First-principles data

intermetallic Rh₇Al (Fm3̄m)
functional: PET-OMat-S (machine-learned potential)
bulk modulus K: 227 GPa

intermetallic Fe₆Ga₃Al₂V (Immm)
functional: MACE-MPA-0 (machine-learned potential)
bulk modulus K: 154 GPa

CdGePSb (I2₁2₁2₁)
functional: PET-OMat-S+D3(BJ) (machine-learned potential)
bulk modulus K: 53 GPa

BaScZn4 (Pmmm)
functional: r²SCAN
bulk modulus K: 45 GPa

In₃PAsSb (C222)
functional: GGA-PBEsol
bulk modulus K: 53 GPa

CdTiBr6 (R-3)
functional: SevenNet-l3i5 (machine-learned potential)
bulk modulus K: 18 GPa

RuAsSe (P2₁/c)
functional: r²SCAN
bulk modulus K: 150 GPa

barium platinum tin silicide BaPtSn₂Si (I4mm)
functional: HSE12s
bulk modulus K: 77 GPa